First-principles data

* Ga2HfMgO6 (R3), ε_[0001] = +3%, uniaxial: DD-r2SCANH calculated direct gap Eg,dir 6.248 eV
* Al5As2PSb2 (I-4m2): GGA-PBEsol (remark: doubtful) mean electronic dielectric constant ε∞ 10.66, n_avg (long-wavelength limit, mean over directions) 3.265
* Co7RuTa4 (P2/m), +1.2% (001) biaxial strain: GGA-PBEsol total magnetic moment per atom 0.21 μB per atom
* FeNiPt2 (P4/mmm), +0.75% (001) biaxial strain: LDA (VWN) DOS within ~0.2 eV of EF 0.982 states/eV per atom, average electron speed at the Fermi level 2.950 10⁵ m/s, spin polarisation in the vicinity of the Fermi level -56.05 %, maximum site-projected spin moment 3.110 μB